With PET-OMat-S (machine-learned potential), we obtain for a neutral Mo vacancy in 2H-MoS2 (space group P63/mmc) (24-atom cell, S-rich) (remark: doubtful: it includes the strain energy of another functional's geometry) a formation energy of 3.73 eV. With HSE06@PBE, we obtain for a two-dimensional structure of monoclinic Sn₂Ge₂S₃Te (space group No. 6) (1L) (remark: doubtful) an electron affinity of 4.01 eV. With PBEsol, we obtain for the (100) surface of MgZnO2 (space group Pmn21) (6.5 Å film) an ionization energy of 5.78 eV. With HSE06@PBE, we obtain for a two-dimensional structure of triclinic Sn₃Se₂S₄ (space group No. 2) (2-layer-thick film) a theoretical smallest direct gap of 2.099 eV.